DFT results

Formula	Space group	Case	Method	Result	observed
KLaRu2O6	I-42m	-	DFT-LDA	electronic DOS in a window of about ±0.2 eV centered on the Fermi energy 0.734 states/eV per atom; spin polarization near E_F -7.46 %; maximum site-projected spin moment 0.879 μB	-
Tl2VCS	#187	NM calculation	DFT-LDA	electronic DOS in a window of about ±0.4 eV centered on the Fermi energy 0.593 states/eV per atom; energy difference E − E_FM (reference initialized as FM) 0.00 meV per V atom	-
ordered InSb0.5As0.5	#115	-	DFT (PBEsol)	elastic constant C44 29.54 GPa; Voigt-Reuss-Hill Poisson ratio ν_VRH 0.297; empirically predicted hardness H_V 3.413 GPa; speed of sound (longitudinal, polycrystalline) 3.727 km/s; v_t (polycrystal) 2.002 km/s; Debye temperature Θ_D from the average sound velocity 211.0 K	-
Ru2FeSn	#225	-	DFT (PBEsol)	net magnetic moment μ 1.02 Bohr magnetons per atom	saturation moment per atom 0.825 μB (Heusler, 77 K, in a field of 7 kOe)